Computed values

Crystal  Space group  System  Theory  Result  observed
trigonal Nb2O2N  P-3m1, trigonal  -  r2SCAN+rVV10  density 6.73 g/cm³; cohesive energy 6.86 eV/atom; states at Fermi level 0.32 per eV per atom  -
cubic Al4GdLi  F-43m, cubic  -  r2SCAN  density 3.86 g/cm³; energy above competing phases 87 meV/atom; cohesive energy 3.61 eV/atom; states at Fermi level 0.42 per eV per atom  -
triclinic Mn6Ge11O28  P-1, triclinic  -  r2SCAN+U  density 5.37 g/cm³; energy above competing phases 25 meV/atom  -
tetragonal Bi2Ra4O  I4/mmm, tetragonal  -  HSE06  calculated band gap 0.97 eV  -
monoclinic Hf4La2O11  Cm, monoclinic  gap: HSE06, wavelength: 589, thickness: 500  an independent-particle absorption spectrum (r2SCAN, shifted to HSE06's gap)  Abbe number 46.6  -
triclinic Tl4Cs2SbF9  P1, triclinic  -  r2SCAN+rVV10  volume 21.1 Å³/atom  -
tetragonal Bi2LaLiCs2  P-4m2, tetragonal  -  r2SCAN  energy of formation -0.81 eV/atom  -
rhombohedral Yb2O3  R-3c, rhombohedral  U: 5, valence: 3  r2SCAN+U, with Yb³⁺ and U = 5 eV  position of the highest filled 4f level by r2SCAN+U -2.5 eV; position of the lowest empty 4f level by r2SCAN+U 3.5 eV  -
ZnGeTeO6  P312  -  r2SCAN  bulk modulus 154 GPa  -
Li2YBiI6  P21/m  -  HSE06  calculated band gap 1.66 eV  -
monoclinic CuAsSe2  Cm, monoclinic  -  r2SCAN+rVV10  energy of formation -0.10 eV/atom  CuAsSe2 (phase not stated): formation enthalpy = -73.8 kJ/mol, or -0.191 eV/atom (298 K, EMF)
tetragonal FeSe  P4/nmm, tetragonal  -  r2SCAN  largest atomic moment 3.07 μB; magnetisation 0.00 T; lead of parallel spins over the best other order -407 meV per magnetic atom  -
orthorhombic OsReWB  Cmc21, orthorhombic  -  r2SCAN  volume 12.5 Å³/atom  -
Ba2Pb2Pa2O11  Cmmm  -  r2SCAN  density 7.63 g/cm³; energy above competing phases 47 meV/atom; cohesive energy 5.84 eV/atom  -
La3CuSnS7  P63  -  r2SCAN  energy of formation -1.79 eV/atom  -
hexagonal ZnLaGe  P63/mmc, hexagonal  -  PBE  calculated band gap 0.00 eV  -
UPt2GaSi  P4/nmm  -  r2SCAN  density 13.33 g/cm³; energy above competing phases 99 meV/atom; cohesive energy 5.67 eV/atom; states at Fermi level 0.57 per eV per atom  -
zinc-blende MnSe  F-43m, cubic  -  r2SCAN+rVV10  largest atomic moment 4.23 μB; magnetisation 0.00 T; lead of parallel spins over the best other order -149 meV per magnetic atom  -
orthorhombic V3Co3O8  Imm2, orthorhombic  -  r2SCAN  net moment 0.29 μB/atom  -
monoclinic Pb2TeO2F4  C2/m, monoclinic  -  r2SCAN+rVV10  energy of formation -2.03 eV/atom  -
tetragonal HfB2O5  P4/nbm, tetragonal  -  r2SCAN  net moment 0.00 μB/atom  -
YS2  P21/c  -  r2SCAN  calculated band gap 0.68 eV  -
tetragonal VZrSi  I4/mmm, tetragonal  -  r2SCAN  density 5.77 g/cm³  -
monoclinic Cr2NaF6  P21, monoclinic  -  r2SCAN+U  density 3.45 g/cm³; energy above competing phases 33 meV/atom  -